Pb₂NbO₈Se₂Cl (P2₁, monoclinic) / hybrid DFT (HSE06) / computed electronic band gap: 3.63 eV [expt.: Pb2NbO8Se2Cl (monoclinic): band gap = 3.67 eV]
Heusler alloy TiRu₂Ge / B3LYP / computed electronic band gap: 1.09 eV
rock salt SrSe / r2SCAN+D3 / computed electronic band gap: 2.63 eV [expt.: band gap = 3.81 eV (NaCl type, single crystal, 2 K, indirect, X conduction band to Gamma valence band)]
rock salt PrAs / LAK (remark: 4f levels left out) / computed electronic band gap: 0.00 eV
SnBaS₂ (P2₁/c, monoclinic) / HSEsol / computed electronic band gap: 2.19 eV [expt.: band gap = 2.4 eV (monoclinic)]
defect chalcopyrite In₂CdTe₄, at the r2SCAN+rVV10 geometry / DD-r2SCANH with spin-orbit coupling / computed electronic band gap: 1.61 eV [expt.: band gap = 1.15 eV (293 K, indirect, unpolarized, optical absorption)]
CsGeI3 (R3m), on the r2SCAN+rVV10 structure / evGW0 / computed electronic band gap: 1.51 eV [expt.: band gap = 1.63 eV]
NaCeP2Se6 (P21/c), on the r2SCAN+rVV10 structure / HISS / computed electronic band gap: 3.32 eV